Calculated properties

When intermetallic HfTi2Mn (Immm, #71) is calculated with DFT-r2SCAN, the elastic constant (C11) is 277 GPa, the elastic constant (C12) is 85.8 GPa, the elastic constant (C13) is 73.0 GPa, the elastic constant (C22) is 238 GPa, the elastic constant (C23) is 87.7 GPa and the elastic constant (C33) is 256 GPa.
We ran DFT-HSE06 on strontium chromium iridium oxide (SrCrIrO6) (P312, #149) and found that its computed least direct gap is 1.74 eV.
We ran DFT-r2SCAN on MgSn(SO4)3 (R3c, #161) and found that its field gradient Vzz (S) is -4.07 ×10²¹ V/m², its field gradient's asymmetry (S) is 0.45, its quadrupole coupling size (S) is 6.83 MHz and its highest NQR line (S) is 3.53 MHz.
We ran DFT-r2SCAN on intermetallic Mg2HfPd8 (C2/m, #12) and found that its interband ε2 (3 eV) is 15 and its interband ε2 (5 eV) is 6.2.